ordered BaZr0.75Ti0.25O3 (I4mm, No. 107) by r2SCAN -> rms displacement along one axis (Ba, 0 K) 3.7 pm, rms displacement along one axis (Ba, 300 K) 8.3 pm
cadmium sulfide (CdS) (P6_3mc, No. 186) by r2SCAN -> rms displacement along one axis (S, 0 K) 5.4 pm, rms displacement along one axis (S, 300 K) 12.5 pm, rms displacement along one axis (Cd, 0 K) 4.7 pm, rms displacement along one axis (Cd, 300 K) 14.0 pm
zircon-type O4PSc by r2SCAN -> rms displacement along one axis (O, 0 K) 5.4 pm, rms displacement along one axis (O, 300 K) 7.5 pm, rms displacement along one axis (P, 0 K) 3.7 pm, rms displacement along one axis (P, 300 K) 5.5 pm, rms displacement along one axis (Sc, 0 K) 3.9 pm, rms displacement along one axis (Sc, 300 K) 6.0 pm
SeTe (P1, No. 1) by r2SCAN -> rms displacement along one axis (Se, 0 K) 5.0 pm, rms displacement along one axis (Se, 300 K) 13.7 pm, rms displacement along one axis (Te, 0 K) 4.4 pm, rms displacement along one axis (Te, 300 K) 12.9 pm
Cu2S2SiTe2Zn (C2, No. 5) by r2SCAN -> rms displacement along one axis (Si, 0 K) 4.9 pm, rms displacement along one axis (Si, 300 K) 8.8 pm, rms displacement along one axis (S, 0 K) 5.0 pm, rms displacement along one axis (S, 300 K) 9.4 pm, rms displacement along one axis (Cu, 0 K) 5.3 pm, rms displacement along one axis (Cu, 300 K) 12.5 pm
tetragonal SrTiO3 (I4/mcm) by r2SCAN -> rms displacement along one axis (O, 0 K) 5.9 pm, rms displacement along one axis (O, 300 K) 8.7 pm, rms displacement along one axis (Ti, 0 K) 3.9 pm, rms displacement along one axis (Ti, 300 K) 6.7 pm, rms displacement along one axis (Sr, 0 K) 4.1 pm, rms displacement along one axis (Sr, 300 K) 8.2 pm
orthorhombic GeS (Pnma, No. 62) by r2SCAN -> rms displacement along one axis (S, 0 K) 5.5 pm, rms displacement along one axis (S, 300 K) 11.2 pm, rms displacement along one axis (Ge, 0 K) 4.8 pm, rms displacement along one axis (Ge, 300 K) 11.7 pm
Al2Se2Te2Zn (C2, No. 5) by r2SCAN -> rms displacement along one axis (Al, 0 K) 5.3 pm, rms displacement along one axis (Al, 300 K) 10.5 pm, rms displacement along one axis (Zn, 0 K) 5.0 pm, rms displacement along one axis (Zn, 300 K) 12.0 pm, rms displacement along one axis (Se, 0 K) 4.5 pm, rms displacement along one axis (Se, 300 K) 10.5 pm
strontium aluminum sulfide (SrAl2S4) (Cccm, No. 66) by r2SCAN -> rms displacement along one axis (Al, 0 K) 5.2 pm, rms displacement along one axis (Al, 300 K) 9.7 pm, rms displacement along one axis (S, 0 K) 5.4 pm, rms displacement along one axis (S, 300 K) 10.2 pm, rms displacement along one axis (Sr, 0 K) 4.8 pm, rms displacement along one axis (Sr, 300 K) 11.5 pm
AlO3Sc perovskite (Pnma, No. 62) by r2SCAN -> rms displacement along one axis (O, 0 K) 5.0 pm, rms displacement along one axis (O, 300 K) 6.4 pm, rms displacement along one axis (Al, 0 K) 4.1 pm, rms displacement along one axis (Al, 300 K) 5.5 pm, rms displacement along one axis (Sc, 0 K) 4.0 pm, rms displacement along one axis (Sc, 300 K) 6.1 pm
sodium samarium telluride (NaSmTe2) (R-3m, No. 166) by r2SCAN -> rms displacement along one axis (Na, 0 K) 7.8 pm, rms displacement along one axis (Na, 300 K) 15.9 pm, rms displacement along one axis (Te, 0 K) 4.1 pm, rms displacement along one axis (Te, 300 K) 10.9 pm, rms displacement along one axis (Sm, 0 K) 3.9 pm, rms displacement along one axis (Sm, 300 K) 11.1 pm
scandium carbide (Sc4C3) (I-43d, No. 220) by r2SCAN -> rms displacement along one axis (C, 0 K) 6.1 pm, rms displacement along one axis (C, 300 K) 8.3 pm, rms displacement along one axis (Sc, 0 K) 4.1 pm, rms displacement along one axis (Sc, 300 K) 6.6 pm
Sr3YIrO6 (R-3c) by r2SCAN -> rms displacement along one axis (Ir, 0 K) 2.6 pm, rms displacement along one axis (Ir, 300 K) 5.6 pm
Ga4SbAs3 (P-43m) by r2SCAN -> rms displacement along one axis (Ga, 0 K) 4.3 pm, rms displacement along one axis (Ga, 300 K) 9.5 pm, rms displacement along one axis (As, 0 K) 4.1 pm, rms displacement along one axis (As, 300 K) 8.7 pm, rms displacement along one axis (Sb, 0 K) 3.7 pm, rms displacement along one axis (Sb, 300 K) 8.8 pm
arsenopyrite-type RuSSb by r2SCAN -> rms displacement along one axis (S, 0 K) 4.3 pm, rms displacement along one axis (S, 300 K) 6.2 pm, rms displacement along one axis (Ru, 0 K) 3.0 pm, rms displacement along one axis (Ru, 300 K) 5.2 pm, rms displacement along one axis (Sb, 0 K) 3.1 pm, rms displacement along one axis (Sb, 300 K) 6.0 pm
GeMg6O8 (Fm-3m, No. 225) by r2SCAN -> rms displacement along one axis (O, 0 K) 5.0 pm, rms displacement along one axis (O, 300 K) 6.3 pm, rms displacement along one axis (Mg, 0 K) 4.8 pm, rms displacement along one axis (Mg, 300 K) 6.6 pm, rms displacement along one axis (Ge, 0 K) 3.2 pm, rms displacement along one axis (Ge, 300 K) 5.0 pm
LiTa3O8 (C2/c) by r2SCAN -> rms displacement along one axis (Li, 0 K) 9.8 pm, rms displacement along one axis (Li, 300 K) 14.2 pm, rms displacement along one axis (O, 0 K) 5.4 pm, rms displacement along one axis (O, 300 K) 7.9 pm, rms displacement along one axis (Ta, 0 K) 2.8 pm, rms displacement along one axis (Ta, 300 K) 6.3 pm
TiRhBi (F-43m) by r2SCAN -> rms displacement along one axis (Ti, 0 K) 4.3 pm, rms displacement along one axis (Ti, 300 K) 7.6 pm, rms displacement along one axis (Rh, 0 K) 3.5 pm, rms displacement along one axis (Rh, 300 K) 7.6 pm, rms displacement along one axis (Bi, 0 K) 3.0 pm, rms displacement along one axis (Bi, 300 K) 7.4 pm
ordered PbZr0.5Ti0.5O3 (I4mm, No. 107) by r2SCAN -> rms displacement along one axis (O, 0 K) 6.3 pm, rms displacement along one axis (O, 300 K) 10.6 pm, rms displacement along one axis (Ti, 0 K) 3.8 pm, rms displacement along one axis (Ti, 300 K) 7.0 pm, rms displacement along one axis (Zr, 0 K) 3.3 pm, rms displacement along one axis (Zr, 300 K) 6.8 pm
wolframite-type GaTaO4 (P2/c) by r2SCAN -> rms displacement along one axis (O, 0 K) 5.1 pm, rms displacement along one axis (O, 300 K) 6.9 pm, rms displacement along one axis (Ga, 0 K) 3.5 pm, rms displacement along one axis (Ga, 300 K) 6.2 pm, rms displacement along one axis (Ta, 0 K) 2.7 pm, rms displacement along one axis (Ta, 300 K) 5.6 pm
benitoite-type BaO9Si4 by r2SCAN -> rms displacement along one axis (O, 0 K) 5.5 pm, rms displacement along one axis (O, 300 K) 8.4 pm, rms displacement along one axis (Si, 0 K) 3.9 pm, rms displacement along one axis (Si, 300 K) 5.9 pm, rms displacement along one axis (Ba, 0 K) 3.9 pm, rms displacement along one axis (Ba, 300 K) 9.4 pm
Ag2ZnSnTe4 (I-4) by r2SCAN -> rms displacement along one axis (Te, 0 K) 4.2 pm, rms displacement along one axis (Te, 300 K) 13.0 pm
orthorhombic N2SiZn by r2SCAN -> rms displacement along one axis (N, 0 K) 4.7 pm, rms displacement along one axis (N, 300 K) 5.9 pm, rms displacement along one axis (Si, 0 K) 3.8 pm, rms displacement along one axis (Si, 300 K) 5.1 pm, rms displacement along one axis (Zn, 0 K) 3.9 pm, rms displacement along one axis (Zn, 300 K) 6.6 pm
barium magnesium niobium oxide (Ba3MgNb2O9) (P-3m1, No. 164) by r2SCAN -> rms displacement along one axis (Ba, 0 K) 3.5 pm, rms displacement along one axis (Ba, 300 K) 7.6 pm
silver cadmium indium sulfide (AgCd2InS4) (I-42m, No. 121) by r2SCAN -> rms displacement along one axis (In, 0 K) 4.3 pm, rms displacement along one axis (In, 300 K) 11.9 pm
In2AsP (I-42d) by r2SCAN -> rms displacement along one axis (P, 0 K) 4.9 pm, rms displacement along one axis (P, 300 K) 9.6 pm, rms displacement along one axis (As, 0 K) 4.2 pm, rms displacement along one axis (As, 300 K) 9.7 pm, rms displacement along one axis (In, 0 K) 4.1 pm, rms displacement along one axis (In, 300 K) 10.4 pm
calcium tantalum oxide (Ca2Ta2O7) (Fd-3m, No. 227) by r2SCAN -> rms displacement along one axis (O, 0 K) 5.6 pm, rms displacement along one axis (O, 300 K) 7.9 pm, rms displacement along one axis (Ca, 0 K) 5.4 pm, rms displacement along one axis (Ca, 300 K) 10.1 pm, rms displacement along one axis (Ta, 0 K) 2.7 pm, rms displacement along one axis (Ta, 300 K) 5.8 pm
2H-CuGaO2 (P63/mmc) by r2SCAN -> rms displacement along one axis (O, 0 K) 4.9 pm, rms displacement along one axis (O, 300 K) 6.9 pm, rms displacement along one axis (Cu, 0 K) 4.7 pm, rms displacement along one axis (Cu, 300 K) 10.0 pm, rms displacement along one axis (Ga, 0 K) 3.5 pm, rms displacement along one axis (Ga, 300 K) 6.3 pm
rutile SnO2 (P42/mnm) by r2SCAN -> rms displacement along one axis (O, 0 K) 5.3 pm, rms displacement along one axis (O, 300 K) 7.4 pm, rms displacement along one axis (Sn, 0 K) 2.9 pm, rms displacement along one axis (Sn, 300 K) 5.4 pm
stannite-type Cu2GeS4Zn by r2SCAN -> rms displacement along one axis (S, 0 K) 4.9 pm, rms displacement along one axis (S, 300 K) 8.8 pm, rms displacement along one axis (Cu, 0 K) 5.2 pm, rms displacement along one axis (Cu, 300 K) 11.6 pm, rms displacement along one axis (Zn, 0 K) 4.8 pm, rms displacement along one axis (Zn, 300 K) 10.3 pm
C2N2S2Sr (C2/c, No. 15) by r2SCAN -> rms displacement along one axis (Sr, 0 K) 4.7 pm, rms displacement along one axis (Sr, 300 K) 12.3 pm
Ag3P11 (Cm) by r2SCAN -> rms displacement along one axis (P, 0 K) 4.9 pm, rms displacement along one axis (P, 300 K) 9.0 pm, rms displacement along one axis (Ag, 0 K) 4.8 pm, rms displacement along one axis (Ag, 300 K) 12.7 pm